DFT results

Cs2Tl3Cl5 (C2/m), (010) surface, 6.8 Å film by optB88-vdW (remark: doubtful: it includes the strain energy of another functional's geometry) => E_surf 0.29 J/m2
As₂Ba₃O₈ (R-3m), point defect H_O (2-fold site), substituted fraction x = 1/16 by LDA (remark: doubtful: differences from other cells or methods may come from unequal k-meshes, smearings or other settings) => maximum spin magnetic moment on a single atom 0.347 μB
D019 Ir₃Mo by vdW-DF-C09 => mean density of states in a window of roughly ±0.4 eV centred on EF 0.639 states/eV per atom
ordered Cs₀.₅Li₀.₅CuBr₂ (I222), neutral point defect V_Cu, 32 atoms per supercell by r²SCAN => average displacement of first-nearest-neighbor atoms away from the defect site -0.615 angstrom, largest atomic shift in the host crystal 1.227 angstrom
HgPb₂Sr₄ (R-3m), (10-11) face, film 9.6 angstroms in thickness by r²SCAN => avg. NN distance rNN 3.318 angstrom, film thickness (nucleus to nucleus) 8.084 angstrom, smallest interatomic separation 3.199 angstrom
IrLiO₆Sr₃ (R-3c), point defect Ni_Ir, substituted fraction x = 1/4 by PBEsol (remark: doubtful) => mean density of states in a window of roughly ±0.4 eV centred on EF 0.311 states/eV per atom, spin polarization near the Fermi level -24.89 %, total spin moment per cell 2.78 μB, maximum spin magnetic moment on a single atom 0.967 μB
Au₂FePd₅ (I4/mmm), point defect Mn_Fe, substituted fraction x = 1/4 by HSE06 (remark: doubtful: it includes the strain energy of another functional's geometry) => energy of substitution -1.48 eV
Mg6La2Si3 (P31m), neutral Mg vacancy (7-fold site), 66-atom cell, from the pure elements by PBEsol => defect formation energy 1.53 eV
BaAuO2 (R-3m) by BEEF-vdW => calculated VBM–CBM gap 0.00 eV
Cs5CuBi2 (R-3m), (11-20) surface, 12.9 Å film by r²SCAN => CBM depth below vacuum 1.55 eV
Ba₂S₆Th (P4₂/nmc), (100) face, film 10.9 angstroms in thickness by PBEsol => E_surf 0.49 J/m2
C₄MoTi₄ (I4/m), (001) face, film 4.3 angstroms in thickness by HSEsol+SOC (remark: doubtful: it includes the strain energy of another functional's geometry) => E_surf 2.02 J/m2
Ag₂CuNiO₄ (P2/m), point defect Fe_Ni, substituted fraction x = 1/4 by HSE06 (remark: doubtful) => energy of substitution -1.37 eV
SnTi₂ (Pnma), (001) face, film 17.1 angstroms in thickness by PBEsol => E_surf 1.93 J/m2
CdHg2Te3 (Cc) by HSE06 (remark: doubtful: it includes the strain energy of another functional's geometry) => enthalpy of formation -0.39 eV per atom
RaS₄Sr₃ (Cmmm) by PBEsol => bulk modulus 50 GPa
ordered Al₀.₅In₁.₅O₃ (Imm2) by HSEsol (remark: doubtful) => hole conductivity effective mass (directional harmonic mean) 2.794 m₀
Hf₂RuSi₂ (P4/mbm), neutral point defect Ru_Si, 30 atoms per supercell by MVS => mean density of states in a window of roughly ±0.4 eV centred on EF 0.409 states/eV per atom
Sr3Al2Sn2 (Immm), (100) surface, 6.7 Å film by rev-vdW-DF2 (remark: doubtful: it includes the strain energy of another functional's geometry) => E_surf 0.89 J/m2
PdSn₃Sr (I4mm), neutral point defect Sn_Pd, 25 atoms per supercell by r2SCAN+SOC => mean density of states in a window of roughly ±0.4 eV centred on EF 0.320 states/eV per atom
CoLa₆Rh (R-3) by BEEF-vdW => mean density of states in a window of roughly ±0.2 eV centred on EF 1.216 states/eV per atom
RbS₄TlY₂ (P-6m2), (11-20) face, film 10.0 angstroms in thickness by HSE06 => CBM depth below vacuum 1.68 eV
CoHf₂Ta₂Zr (I-4m2) by GAM (remark: doubtful) => maximum spin magnetic moment on a single atom 0.944 μB
SrTiF6, (110) film, about 9 Å thick (on the ordered crystal's own axes), with Cl for the outermost F by HSE06 => calculated VBM–CBM gap 1.82 eV